The carbon–scandium complex (C_O–Sc_Zr) in monoclinic ZrO2 [P2_1/c] (charge 0, spin 1/2, on the O site with 3 Zr at a mean 2.09 Å, about C1 symmetry, nucleus: O with 3 Zr at 2.15 to 2.25 Å and 1 Sc at 2.21 Å, 2.66 Å from the atom with the most spin) was studied in r2SCAN on HSE06 geometries (remark: this charge is never the stable one; in a test radical the isotropic part was over 25% off the all-electron value), where its isotropic ¹⁷O hyperfine coupling a equals -23.0 MHz and its axial ¹⁷O hyperfine coupling b (A∥ = a + 2b) equals -6.43 MHz.
Within HSE06, the tungsten–hydrogen complex (W_Hf–H_i) in monoclinic HfO2 (charge -1, spin 1, about C1 symmetry, nucleus: O with 1 W at 2.01 Å and 2 Hf at 2.01 to 2.08 Å, 2.01 Å from the atom with the most spin) is found to have an isotropic ¹⁷O hyperfine coupling a of -0.64 MHz, an axial ¹⁷O hyperfine coupling b (A∥ = a + 2b) of 2.87 MHz, a quadrupole coupling eQVzz/h of ¹⁷O of -2.01 MHz, a field-gradient asymmetry η of 0.28, a net spin on the atom (in its Voronoi cell) of 0.092 electrons and a net p spin on the atom (in its PAW sphere) of 0.027 electrons.
The silicon–zinc complex (Si_Al–Zn_Al) in alpha-Al2O3 [R-3c] (charge -1, spin 1/2, about C1 symmetry, nucleus: O with 1 Si at 1.74 Å and 3 Al at 1.88 to 2.09 Å, 1.74 Å from the atom with the most spin) was studied in HSE06 (remark: this charge is never the stable one), where its isotropic ¹⁷O hyperfine coupling a equals -99.5 MHz, its axial ¹⁷O hyperfine coupling b (A∥ = a + 2b) equals -7.68 MHz, its net spin on the atom (in its Voronoi cell) equals 0.053 electrons, its net s spin on the atom (in its PAW sphere) equals 0.010 electrons and its net p spin on the atom (in its PAW sphere) equals 0.032 electrons.
Within HSE06, the lanthanum–lanthanum complex (La_Hf–La_Zr) in ordered Hf0.5Zr0.5O2 [Pc] (polar orthorhombic phase, Hf and Zr in alternate (001) planes, charge -1, spin 1/2, about C1 symmetry, nucleus: O with 1 Hf at 1.99 Å, 1 Zr at 2.15 Å, 1 O at 2.26 Å and 1 La at 2.57 Å, 2.26 Å from the atom with the most spin) (remark: this charge is never the stable one; the defect's images may have set the spin's place) is found to have an isotropic ¹⁷O hyperfine coupling a of -47.6 MHz, an axial ¹⁷O hyperfine coupling b (A∥ = a + 2b) of -65.2 MHz, a quadrupole coupling eQVzz/h of ¹⁷O of -6.83 MHz, a field-gradient asymmetry η of 0.48, a net spin on the atom (in its Voronoi cell) of 0.405 electrons and a net s spin on the atom (in its PAW sphere) of 0.009 electrons.